crystal & case & theory & Bader atomic charge of the Cu atom taking part in the reaction, at the transition state [e] & Bader atomic charge of the O atom taking part in the reaction, at the transition state [e] & Bader atomic charge of the Hf atom taking part in the reaction, at the transition state [e] & Bader atomic charge of the N atom taking part in the reaction, at the transition state [e] \\
\hline
bare (111) face of copper & reaction [C2H3O2]* + Hf(NMe2)4 → NMe2* + [C2H3O2]Hf(NMe2)3* (Hf(NMe2)4 = tetrakis(dimethylamido)hafnium) at a full inhibitor layer of acetic acid (bound by AcOH → C2H3O2* + ½ H2; 6.7 per nm²), less one molecule per cell,, supercell area of 1.48 nm² & r2SCAN+rVV10 & 0.24 & -1.30 & 2.57 & -1.06 \\